Neutral interstitial aluminum (Alᵢ) in AlAsCaO (P6₃mc, No. 186) (32-atom supercell, elemental reference states) was studied in hybrid DFT (HSE06) (remark: doubtful: it includes the strain energy of another functional's geometry), where its formation energy equals 5.01 eV.
B₁₅Ga₃O₂P₁₆ (Cm, No. 8) (pair in the middle configuration) was studied in DFT-PBEsol, where its density of states within about 0.4 eV of the Fermi level equals 0.029 states/eV per atom.
A (100) slab of Pb₅Se₂Te₃ (I4/mmm, No. 139) (film thickness 8.9 Å) was studied in mBEEF (remark: doubtful: it includes the strain energy of another functional's geometry), where its surface energy equals 0.18 J/m².
Within PET-OMAD-S (machine-learned potential), Sr substituting for Ba in BaC2 (C2/c) (1 in 8) is found to have a substitution energy of -0.15 eV.
Within DFT (r2SCAN), Ge₅O₁₆Si₃ (P1, No. 1) is found to have an energy of mixing from SiO2 and GeO2 in the C2/c structure of 10.60 meV/atom.
Al₄BaO₇ (P6₃/m, No. 176) was studied in DFT-PBEsol, where its static dielectric constant equals 9.3.
A nickel dopant on a silver site (Ni_Ag) (5-fold site) in Ag₃PdSb₄Sr₂ (P4̄m2, No. 115) (Ni doping level: 6.67%) was studied in DFT-PBEsol, where its density of states within about 0.4 eV of the Fermi level equals 0.389 states/eV per atom.
Within MGGAC, a (100) slab of Al₈Mo₃ (C2/m, No. 12) (film thickness 4.5 Å) is found to have a density of states within about 0.2 eV of the Fermi level of 0.496 states/eV per atom.
A two-dimensional (2D) nanosheet of SiTe₃Y (P3̄1m, No. 162) (layer count 1) was studied in v2-sregTM, where its hole mass (harmonic mean over directions) equals 0.267 m_e.
Within DFT-PBEsol, the (10-10) surface of CaPd4Ga2Al (R-3m) (5.0 Å film) (remark: doubtful) is found to have a density of states within about 0.2 eV of the Fermi level of 0.409 states/eV per atom.
The (001) surface of Ag4Cu (Cmcm) (6.0 Å film) was studied in DFT (r2SCAN), where its work function equals 4.25 eV.
Mn3Co2IrSi6 (C2/m) was studied in BEEF-vdW, where its volume equals 11.2 Å³ per atom.
Within hybrid DFT (HSE06), the (11-20) surface of GaAl3As2Sb2 (P3m1) (10.4 Å film) is found to have an ionization potential of 5.37 eV.
Within DFT-PBEsol, beryllium on a lattice site (Be_B) (6-fold site) in α-rhombohedral B (sublattice concentration 1/48) (remark: doubtful: the moment doesn't fit the electron count, so bands are partly filled on this k-mesh) is found to have a calculated widest gap near the Fermi level of 1.050 eV and a calculated gap between filled and empty levels of 0.000 eV. Experimentally, undoped B (phase not stated) has a band gap of 1.55 eV (298 K).
An antimony dopant on a gold site (Sb_Au) in Au₂Nb₃ (I4/mmm, No. 139) (sublattice concentration 1/10) was studied in SG4, where its density of states within about 0.4 eV of the Fermi level equals 0.600 states/eV per atom.
A neutral rubidium vacancy (V_Rb) (9-fold site) in PdRb₂SSe (Cmc2₁, No. 36) (periodic cell with 30 atoms) was studied in DFT (r2SCAN), where its mean outward shift of the defect site's first shell of neighbours equals -0.040 Å and its largest shift of a host atom equals 0.335 Å.
SnPtSSe3 (Cm) was studied in TASK, where its calculated band gap equals 0.96 eV.
A neutral cobalt vacancy (Vac_Co) (next to 11 Co and 1 V) in Co₈V (I4/mmm, No. 139) (periodic cell with 27 atoms) was studied in DFT-PBEsol (remark: doubtful), where its density of states within about 0.4 eV of the Fermi level equals 1.235 states/eV per atom, its spin polarisation near the Fermi level equals -49.82 %, its net spin moment of the cell equals 27.9 μB and its largest spin moment on one atom equals 1.496 μB.
A phosphorus dopant on a selenium site (P_Se) (site 1 of 7) in ReSe₇TeW₃ (Pm, No. 6) (P doping level: 14.3%) was studied in r2SCAN+SOC (remark: doubtful: the average over energy may be far from the value at the Fermi level itself, and can even change the other way), where its density of states within about 0.4 eV of the Fermi level equals 0.083 states/eV per atom.
BaAl2Si2 (I4/mmm) was studied in DFT-PBEsol, where its density of states within about 0.2 eV of the Fermi level equals 0.246 states/eV per atom.
Within DFT (r2SCAN), a (110) slab of Cd₂Sr (Imma, No. 74) (film thickness 8.5 Å) is found to have a density of states within about 0.2 eV of the Fermi level of 0.678 states/eV per atom.
Within OFR2, a neutral titanium vacancy (V_Ti) in N₃Nb₂Ti (P6̄m2, No. 187) (48-atom supercell, elemental reference states) (remark: doubtful: it includes the strain energy of another functional's geometry) is found to have a formation energy of 3.10 eV.
A (101̄0) slab of InNTi₂ MAX phase (film thickness 7.9 Å) was studied in HISS (remark: doubtful: it includes the strain energy of another functional's geometry), where its surface energy equals 2.40 J/m².
BeHg₂Mg₂Se₃Te₂ (Cm, No. 8) was studied in WC (remark: doubtful: it includes the strain energy of another functional's geometry), where its energy of mixing from Hg2Be3Se3Te2 and Hg2Mg3Se3Te2 in the Cm structure equals 24.96 meV/atom.